Calculated properties

formula & system & functional & remark & stable charge with the Fermi level at the VBM of Al0.25Ga0.75N [e] & stable charge with the Fermi level at the CBM of Al0.25Ga0.75N [e] \\
\hline
•N≡Si2Ga dangling bond with an added H, near the interface of Si$_{3}$N$_{4}$ on polar-face Al$_{0.25}$Ga$_{0.75}$N & 1.1 Å on the a-Si$_{3}$N$_{4}$ side of interface 1, Al$_{0.25}$Ga$_{0.75}$N(0001) metal face & hybrid DFT (HSE06) & one site in one model; shallow levels aren't counted; a lower structure may be missing; the carrier is trapped on other atoms nearby & 1 & 0.00 \\